Simulation summary

DFT-HSE06 gives UTiV2O10 (C2/c, #15) a theoretical band gap of 3.52 eV.
r²SCAN+rVV10 predicts that MnPS3 (manganese thiophosphate) (C2/m, #12) has a theoretical band gap of 1.88 eV. Experiment gives it a band gap of 3.0 eV (monoclinic).
HSE06+D3 predicts that ScSeBr (Pmmn) has a theoretical band gap of 2.25 eV.
DFT-HSE06 predicts that NdNbO4 (P21/c) (remark: 4f levels left out) has a theoretical band gap of 4.79 eV.
DD-r²SCANH gives CaMgTi2O6 (R3) a theoretical band gap of 5.61 eV.
DFT-HSE06 gives CaSnI4 (Pmma, #51) a theoretical band gap of 1.78 eV.
DFT-r2SCAN gives MoTc2Al (Fm-3m, #225) a theoretical band gap of 0.00 eV.
DFT-r2SCAN predicts that FeCoSi4 (P4/mmm, #123) has a theoretical band gap of 0.00 eV.
r²SCAN+rVV10 gives CsIF2 (C2/m, #12) a theoretical band gap of 3.45 eV.
DFT-HSE06 predicts that TlPSe2S (Immm) has a theoretical band gap of 1.86 eV.
DFT-HSE06 predicts that Ra2PbO4 (I4/mmm, #139) has a theoretical band gap of 2.30 eV.
DFT-HSE06 gives Cs6O2Te (P-31m) a theoretical band gap of 2.52 eV.